Computed values

formula & symmetry & system & method & remark & result \\
\hline
MgCd$_{2}$Te$_{3}$ & #44 & - & PBEsol & - & lowest zone-centre optic mode frequency (negative when imaginary) 33.10 1/cm \\
ordered Ga$_{0.5}$Al$_{0.5}$As & #156 & - & PBEsol & - & lowest zone-centre optic mode frequency (negative when imaginary) 59.95 1/cm \\
LaB$_{2}$ & #191 & under biaxial strain of -1.5% in the (11$\bar{2}$0) plane & PBEsol & - & lowest zone-centre optic mode frequency (negative when imaginary) 299.8 1/cm \\
ordered Hf$_{0.5}$Zr$_{0.5}$I$_{4}$ & #3 & - & PET-MAD-S 1.6+D3(BJ) (machine-learned potential) & - & lowest zone-centre optic mode frequency (negative when imaginary) 28.45 1/cm \\
AgAlSSe & #160 & under biaxial strain of -3% in the (0001) plane & r2SCAN+D3(BJ) & - & lowest zone-centre optic mode frequency (negative when imaginary) 36.74 1/cm \\
ordered Ga$_{1.5}$Al$_{0.5}$PBi & #38 & - & MACE-MPA-0 (machine-learned potential) & doubtful: it relaxed to a cell whose proportions differ from the given one's by over 8% & lowest zone-centre optic mode frequency (negative when imaginary) 40.44 1/cm \\
RuNiSi4 & R-3m & - & MACE-MPA-0 (machine-learned potential) & - & lowest zone-centre optic mode frequency (negative when imaginary) 59.27 1/cm \\
PbZnSSe & P3m1 & -1.5% uniaxial strain along [0001] & LDA & - & lowest zone-centre optic mode frequency (negative when imaginary) 15.01 1/cm \\
rhombohedral InSe & - & under biaxial strain of +0.5% in the (0001) plane & PET-MAD-S 1.6+D3(BJ) (machine-learned potential) & - & lowest zone-centre optic mode frequency (negative when imaginary) 36.44 1/cm \\
MoSb & #187 & - & PET-MAD-S 1.6 (machine-learned potential) & - & lowest zone-centre optic mode frequency (negative when imaginary) 224.7 1/cm \\
WSeTe & - & sheet, +2.4% biaxial strain in its plane & rev-vdW-DF2 & - & lowest zone-centre optic mode frequency (negative when imaginary) 133.7 1/cm \\
LaScAl$_{2}$O$_{6}$ & #121 & - & PET-OMat-S (machine-learned potential) & - & lowest zone-centre optic mode frequency (negative when imaginary) -213.8 1/cm \\
ordered Si$_{0.5}$Ge$_{0.5}$ & #51 & - & Tersoff (force field) & - & lowest zone-centre optic mode frequency (negative when imaginary) 180.2 1/cm \\
LuAl$_{2}$BO$_{6}$ & #155 & - & MACE-MPA-0 (machine-learned potential) & - & lowest zone-centre optic mode frequency (negative when imaginary) -138.2 1/cm \\
HfMoV$_{2}$S$_{8}$ & #10 & - & MACE-MPA-0 (machine-learned potential) & - & lowest zone-centre optic mode frequency (negative when imaginary) 61.68 1/cm \\
ScF3 & Pm-3m & - & PBE & - & lowest zone-centre optic mode frequency (negative when imaginary) 129.6 1/cm \\
ordered Sn$_{0.25}$Ge$_{0.5}$Si$_{0.25}$O$_{2}$ & #10 & under biaxial strain of -0.5% in the (001) plane & PBEsol & - & lowest zone-centre optic mode frequency (negative when imaginary) 142.4 1/cm; average electronic part of the relative permittivity 4.235; directionally averaged long-wavelength refractive index 2.058 \\
TiSiC$_{2}$ & #156 & - & PET-OMat-S (machine-learned potential) & - & lowest zone-centre optic mode frequency (negative when imaginary) -52.65 1/cm \\
GaAl2As3 & P-3m1 & - & PET-OMat-S (machine-learned potential) & - & lowest zone-centre optic mode frequency (negative when imaginary) 40.49 1/cm \\
Sc$_{2}$GaAl$_{2}$Sb$_{5}$ & #44 & - & SevenNet-0 (machine-learned potential) & - & lowest zone-centre optic mode frequency (negative when imaginary) 13.90 1/cm \\
Na$_{2}$InPb & #216 & - & SevenNet-l3i5 (machine-learned potential) & - & lowest zone-centre optic mode frequency (negative when imaginary) 54.04 1/cm \\
W & #194 & - & PET-OMat-S (machine-learned potential) & - & lowest zone-centre optic mode frequency (negative when imaginary) 10.92 1/cm \\
ordered In$_{0.5}$Al$_{0.5}$Te & #166 & - & PBE & - & lowest zone-centre optic mode frequency (negative when imaginary) 49.36 1/cm \\
GaAl$_{2}$PAs$_{2}$ & #156 & +2.25% equibiaxial strain in (0001), other strain components zero & PBE & - & lowest zone-centre optic mode frequency (negative when imaginary) 69.40 1/cm \\